Calculations on cubic W2Co21B6 (Fm-3m) with DFT-r2SCAN yield a lowest plasmon frequency of 22.27 eV.
With DFT-r2SCAN, we obtain for tetragonal NaBa2Ag2 (P4/mbm) a lowest plasmon frequency of 4.24 eV and an above-plasmon transparency window width of 0.00 eV.
Calculations on A15 Ta3Pt with DFT-r2SCAN yield a lowest plasmon frequency of 16.47 eV.
Calculations on tetragonal LaPt2GaAl (P4/nmm) with DFT-r2SCAN yield a lowest plasmon frequency of 12.49 eV.
Calculations on cubic Pd17Se15 (Pm-3m) with DFT-r2SCAN yield a lowest plasmon frequency of 19.06 eV.
Calculations on C14 Laves phase HoRe2 with DFT-r2SCAN yield a lowest plasmon frequency of 17.06 eV.
With DFT-r2SCAN, we obtain for tetragonal FeCoAl2 (P4/mmm) a lowest plasmon frequency of 18.69 eV.
With DFT-r2SCAN, we obtain for tetragonal Hf4GaGe (I422) a lowest plasmon frequency of 17.05 eV and an energy width ΔE of the hyperbolic window of 0.00 eV.
Calculations on eta-Mo6Ni6C with DFT-r2SCAN yield a lowest plasmon frequency of 10.21 eV.
With DFT-r2SCAN, we obtain for NiIrZn2 (P4/mmm) a lowest plasmon frequency of 14.22 eV.